DFT results

When SrSi(BO3)2 (R-3) is calculated with r²SCAN, the rms vibrational amplitude of strontium in the c direction at 298 K is 0.076 Å, the u_rms,⊥c(Sr, 298 K) is 0.086 Å, the rms vibrational amplitude of silicon in the c direction at 298 K is 0.072 Å, the u_rms,⊥c(Si, 298 K) is 0.055 Å, the rms vibrational amplitude of boron in the c direction at 298 K is 0.076 Å and the u_rms,⊥c(B, 298 K) is 0.061 Å. We ran r²SCAN on tetragonal CaB2C2 (I4/mcm) and found that its rms vibrational amplitude of calcium in the c direction at 298 K is 0.074 Å, its u_rms,⊥c(Ca, 298 K) is 0.072 Å, its rms vibrational amplitude of boron in the c direction at 298 K is 0.079 Å, its u_rms,⊥c(B, 298 K) is 0.057 Å, its rms vibrational amplitude of carbon in the c direction at 298 K is 0.094 Å and its u_rms,⊥c(C, 298 K) is 0.055 Å. When CrB-type WB is calculated with r²SCAN, the rms displacement of W along the a axis at 298 K is 0.047 Å, the square root of the b-axis mean-square displacement of W at 298 K is 0.044 Å, the rms vibrational amplitude of tungsten in the c direction at 298 K is 0.048 Å, the rms displacement of B along the a axis at 298 K is 0.060 Å, the square root of the b-axis mean-square displacement of B at 298 K is 0.068 Å and the rms vibrational amplitude of boron in the c direction at 298 K is 0.059 Å. When VS (Cmcm) is calculated with r²SCAN, the rms displacement of V along the a axis at 298 K is 0.078 Å, the square root of the b-axis mean-square displacement of V at 298 K is 0.074 Å, the rms vibrational amplitude of vanadium in the c direction at 298 K is 0.072 Å, the rms displacement of S along the a axis at 298 K is 0.070 Å, the square root of the b-axis mean-square displacement of S at 298 K is 0.070 Å and the rms vibrational amplitude of sulfur in the c direction at 298 K is 0.074 Å.